With WC, we obtain for a (100)-cut slab of LaPtAuAl2 (with a thickness of about 9 Å, orientation given in the ordered crystal's own axes) a calculated band gap of 0.00 eV.

With HSE12, we obtain for orthorhombic HBiSe2O6 (space group Cmc21, no. 36) a calculated band gap of 5.26 eV.

Calculations on a (001)-cut slab of TaNb2 (thickness: approx. 10 Å) with SCAN+rVV10 yield a calculated band gap of 0.00 eV.

Calculations on tetragonal Ta2Ni3 (space group P4/nmm, no. 129) with BLYP yield a calculated band gap of 0.00 eV.

With HSE06 hybrid DFT, we obtain for cubic Na2MnH6 (space group Fm-3m, no. 225) a calculated band gap of 4.04 eV.

Calculations on the (100) surface of ST12 Ge (14.8-Å-thick slab passivated with hydrogen) with optB88-vdW yield a calculated band gap of 0.95 eV.

With HSE06 hybrid DFT, we obtain for monoclinic Mn3CrAl4B4 (space group Cm, no. 8) a calculated band gap of 0.00 eV.

With HSE06 hybrid DFT, we obtain for orthorhombic ZnAlGaSe4 (space group Imma, no. 74) a calculated band gap of 1.51 eV.